{"formula": "IrCuAl6", "sg": "P-6m2", "case": "at 6 GPa", "xc": "RPBE", "density of states within about 0.2 eV of the Fermi level [states/eV per atom]": 0.320}